Within ωB97X-D3(BJ), the gas-phase insertion WH2Cp2 + SiF2 → WH(SiHF2)Cp2 is found to have a 298 K reaction entropy at 1 bar of -170.1 J/(mol K) and a ΔZPVE from reactants to products of 10.4 kJ/mol. Within ωB97X-D3(BJ), the ligand-exchange pathway from BBr3 + AlI3 to BBr2I + AlBrI2 in the gas phase is found to have a 298 K reaction entropy at 1 bar of 19.6 J/(mol K) and a ΔZPVE from reactants to products of -0.4 kJ/mol.